Within RPBE, an unsaturated bond on a Ge atom bonded to three other Ge atoms, close to the interface of GeO₂ on Ge(110) (0.9 Å into the Ge from interface 1, total charge 0, reaction: Ge• + H2 → Ge-H + H) (remark: one path at one site in one model; the released atom ends up bonded, not free; may include a change elsewhere in the stack; not checked against measurements) is found to have an EIS − E(DB⁰) − E(H₂, gas) of 0.31 eV, an ETS relative to neutral DB + H₂(g) of 1.03 eV and a final-state energy on the reaction path, measured from the unreacted neutral dangling bond and isolated H₂ of 0.66 eV. Within HSE, a near-interface Ga dangling bond with three N back-bonds at Al₂SiO₅/GaN(0001) (0.9 Å into the GaN from interface 1, the Ga face, (0001), of GaN against Al2SiO5, total charge 0, reaction: among the atoms of Ga• + H2, a step that breaks H-H and forms Ga-H) (remark: one path at one site in one model; not checked against measurements) is found to have an EIS − E(DB⁰) − E(H₂, gas) of 1.10 eV.